- PbAg4P12 [P2_1/c]: r2SCAN meta-GGA B0 64 GPa
- Ga2ZnGeN4 [Pmn2_1], temperature: 300, grain: 20: r2SCAN meta-GGA r2SCAN-BTE phonon thermal conductivity at 300 K, maximised over all directions 94.22 W/(m·K), isotopically pure average lattice thermal conductivity at 300 K (r2SCAN, BTE) 99.55 W/(m·K), 4-phonon to total scattering rate ratio for heat-carrying modes (phonon BTE, r2SCAN, 300 K) 3.7 %, thermal-conductivity-weighted median phonon mean free path at 300 K from r2SCAN BTE calculations 601.5 nm, a-axis lattice thermal conductivity at 300 K (r2SCAN, phonon BTE) 88.86 W/(m·K), BTE-calculated b-direction phonon thermal conductivity κph at 300 K in r2SCAN 90.56 W/(m·K)